Calculated properties

Formula & System & Functional & Remark & O K-edge absorption cross section at the 1st of 2 peaks [Mb] & σ_peak (O K-edge, 2nd of 2 peaks) [Mb] \\
\hline
amorphous InGaZnO4 & O atom (neighbours Zn at 2.06 Å (which has 4 O), In at 2.08 Å (5 O), In at 2.16 Å (6 O), In at 2.41 Å (6 O)), defect-free, quenched sample 1, 1 eV broadening, energy scale calibrated to ZnO's measured peak & r2SCAN with half a core hole & not checked against measurements; a learned potential made the glass & 1.13 & 0.95 \\